* KCuBi₂O₂Se₂ in P-4m2: HSE06 theoretical VBM–CBM gap 1.4 eV
* Cd₃BeS₂Te₂ in Pm, +0.75% equibiaxial strain in (001): PBEsol theoretical VBM–CBM gap 0.4 eV
* PbGe2SeTe2 in Cm: optB86b-vdW theoretical VBM–CBM gap 0.5 eV
* Cu₄In₄Se₇S in Imm2, uniaxial [010] strain of -3.6%: sX-LDA theoretical VBM–CBM gap 0.7 eV
* Pb₂S₃ in P2₁/c, at 0.5 gigapascals: PBEsol theoretical VBM–CBM gap 0.0 eV
* Al5BNP3As2 in Pm, +2% biaxial strain in the (100) plane: HSE06 theoretical VBM–CBM gap 0.8 eV
* C13H6Se12 in P-1: HSE06+D3(BJ) theoretical VBM–CBM gap 1.2 eV
* Zr₄N₂O₅ in I4cm: PBEsol theoretical VBM–CBM gap 2.3 eV
* Ba₅Sr₃Ca₂Zn₂ in Imm2: r2SCAN theoretical VBM–CBM gap 0.0 eV
* Ni₂Pd₂Cu in Cmcm: r2SCAN theoretical VBM–CBM gap 0.0 eV
* InAl₃P₃As in Pmm2: rev-vdW-DF2 theoretical VBM–CBM gap 1.4 eV
* C8H6S2 in P21/c: PBE0 theoretical VBM–CBM gap 4.1 eV
* PmPo in Fm-3m: HSE06 (remark: 4f levels left out) theoretical VBM–CBM gap 0.0 eV
* CrB-type MnB, +2% equibiaxial strain in (001): HSE06 theoretical VBM–CBM gap 0.0 eV [expt.: unstrained MnB (Pnma): band gap = 0 eV (a metal, no gap)]
* Ba₂UCrO₆ in Fm-3m: HSE06 theoretical VBM–CBM gap 3.8 eV
* Al2IBr in C2/m, on the lattice of Ga2IBr: r2SCAN-L theoretical VBM–CBM gap 0.6 eV
* Li₂BaSiO₄ in I-42m, at the lattice parameters of Li₂BaGeO₄: HSE06 theoretical VBM–CBM gap 6.2 eV
* Zr₂MoAu in P4/mmm: PBEsol theoretical VBM–CBM gap 0.0 eV
* MnFe2PtNi2 in P2/m: GAM theoretical VBM–CBM gap 0.0 eV
* V₃CuN in Pm-3m: rSCAN theoretical VBM–CBM gap 0.0 eV
* Pd5Cu3 in P4/mmm, +2.25% shear strain between [100] and [001]: HSE06 theoretical VBM–CBM gap 0.0 eV
* GeMo₂C₂Sn in I-4m2: HSE06 theoretical VBM–CBM gap 0.0 eV
* WMo2S2Se2Te2 in P3m1, P3m1 order with 4% unlike pairs: HSE06 theoretical VBM–CBM gap 0.0 eV
* RhPtAg2Al4 in P4mm: HSE06 theoretical VBM–CBM gap 0.0 eV